DFT results

r2SCAN predicts that ordered YGa₀.₂Al₀.₈ (space group P4/mmm, no. 123) has an energy of formation of -0.50 eV/atom. HSE06 gives a cadmium atom occupying an indium lattice site (Cd_In) in indium aluminum arsenide InAl₅As₆ (space group C2, no. 5) (1/4 substitution) a computed widest gap near the Fermi level of 1.939 eV and a computed gap between filled and empty levels of 0.000 eV. r2SCAN gives a zirconium atom occupying a niobium lattice site (Zr_Nb) (next to 4 Nb and 8 Pt) in Nb-Rh-Pt compound Nb₄RhPt₃ (space group P4/mmm, no. 123) (1/16 substitution) a lattice constant a of 2.817 Å, a lattice constant c of 16.26 Å, a mean distance from the doped site to its 12 nearest neighbours of 2.863 Å and a change in volume per atom of 0.569 %. LDA predicts that MnCuFeGe3 (space group Imma) has a net moment of 0.31 μB/atom. PBEsol gives a neutral sodium interstitial (Naᵢ) in sodium hexafluorozirconate(IV) (space group P3̄1m, no. 162) (calculated in a cell of 27 atoms) a largest shift of a host atom of 0.399 Å. HSE12s predicts that a (100)-oriented surface of Y-Ni-Ga compound Y₂Ni₂Ga (space group Immm, no. 71) (4.1 Å thick film) has a density of states within about 0.2 eV of the Fermi level of 0.877 states/eV per atom. r²SCAN+rVV10 predicts that a (100)-oriented surface of actinium cobalt chloride Ac₄CoCl₅ (space group Immm, no. 71) (4.0 Å thick film) has an ionization energy of 2.69 eV. HSE06 predicts that a (110) film of NiAu2Zn (about 8 Å thick, with Cu for the outermost Au) has a density of states within about 0.2 eV of the Fermi level of 0.361 states/eV per atom. AM05 predicts that a gallium atom occupying a platinum lattice site (Ga_Pt) (site 3 of 5) in Ru-Pt-Pd compound RuPt₁₂Pd₃ (space group P4/mmm, no. 123) (1/24 substitution) has a density of states within about 0.4 eV of the Fermi level of 1.375 states/eV per atom. r2SCAN gives the (10-10) surface of YNiSn (space group P-62m) (12.5 Å film) a mean distance to the nearest neighbour of 2.725 Å, a distance between the film's outermost nuclei of 11.09 Å and a shortest distance between two atoms of 2.604 Å. HSE06 gives a neutral Y-on-Al antisite in Y2ZnAl (space group P4/mmm) (32-atom cell, from the pure elements) (remark: doubtful: it includes the strain energy of another functional's geometry) a defect formation energy of 2.24 eV. HSE06 gives the vanadium gallium carbide V₁₀Ga₆C (space group P3̄1m, no. 162) a density of states within about 0.4 eV of the Fermi level of 0.490 states/eV per atom.